Pb2CaB6O12 [R-3]; HSE06; formation enthalpy: -2.40 eV/atom
CoNi2Cu2Al5 [P4mm]; optB88-vdW (remark: doubtful: it includes the strain energy of another functional's geometry); formation enthalpy: -0.45 eV/atom
Sc3Se2S [Immm]; optB88-vdW (remark: doubtful: it includes the strain energy of another functional's geometry); formation enthalpy: -1.90 eV/atom
CsKMgPb [Amm2]; r²SCAN; formation enthalpy: -0.23 eV/atom
La2ScGaO6 [C2/m]; HSE06; formation enthalpy: -3.23 eV/atom
TiTaIrNi5 [Pmm2]; OFR2 (remark: doubtful: it includes the strain energy of another functional's geometry); formation enthalpy: -0.47 eV/atom
Y6P2SbAs3 [Cm]; PBEsol; formation enthalpy: -1.53 eV/atom
TaRuCu3Pt [Cm], Cm order with 33% unlike pairs; BLYP (remark: doubtful: it includes the strain energy of another functional's geometry); formation enthalpy: 0.01 eV/atom
Sn4GeS4Se6 [P3m1]; PET-OMat-S+D3(BJ) (machine-learned potential); formation enthalpy: -0.38 eV/atom
SiO2 (silica) [P6222]; PBEsol; formation enthalpy: -2.76 eV/atom; vs expt.: SiO2 (α-quartz): formation enthalpy = -910.7 kJ/mol (298 K, assessed for consistency with phase equilibria)
Pt5Cu3 [Cmmm]; HSE06; formation enthalpy: -0.16 eV/atom
Ba2Fe2OSe2Br2 [I4/mmm]; HSE06; formation enthalpy: -1.61 eV/atom
K2InBiBr6 [R3]; MACE-MPA-0 (machine-learned potential); formation enthalpy: -1.32 eV/atom
ZrSc5AlAs2 [Amm2]; PBEsol; formation enthalpy: -0.73 eV/atom
MgGaAlSe2TeS [P1], P1 order with 50% unlike pairs; HSE06; formation enthalpy: -0.95 eV/atom
PbSbAsO6 [P312]; r²SCAN; formation enthalpy: -1.52 eV/atom
Zn2In2S2Se3 [P-3m1]; HSE06+D3(BJ); formation enthalpy: -0.67 eV/atom
Cu2SnSeTe2 [Cmc21]; BEEF-vdW (remark: doubtful: it includes the strain energy of another functional's geometry); formation enthalpy: -0.15 eV/atom
HfO3 [R-3m]; RPA@r²SCAN; formation enthalpy: -1.97 eV/atom
W3VS7Te [P3m1], spins ferromagnetic; rev-vdW-DF2; formation enthalpy: -0.87 eV/atom
AgH4C2N3S2 [P21/c]; vdW-DF3-opt1 (remark: doubtful: it includes the strain energy of another functional's geometry); formation enthalpy: -0.15 eV/atom
HfMnIr2Co2Ga2 [P-4m2]; LDA; formation enthalpy: -0.45 eV/atom
NbPtSe2Te2 [P-3m1]; vdW-DF-cx (remark: doubtful: it includes the strain energy of another functional's geometry); formation enthalpy: -0.36 eV/atom
KAgPbSe2 [P2/c]; PBEsol; formation enthalpy: -0.49 eV/atom